Formula; System; Functional; Remark; Si-H bond length (charge state 0) [Å]; Harmonic Si-H stretch wavenumber (charge state 0) [cm-1]; Anharmonic Si-H stretch wavenumber (charge state 0) [cm-1]; Harmonic Si-D stretch wavenumber (charge state 0) [cm-1]; Anharmonic Si-D stretch wavenumber (charge state 0) [cm-1]
Si dangling bond (backed by two C and one O) with added H near the interface of SiO2 on 3C-SiC(001); 0.8 Å into the 3C-SiC from interface 2; r²SCAN; "one site in one model; this method missed its lab check"; 1.432; 2553; 2495; 1837; 1807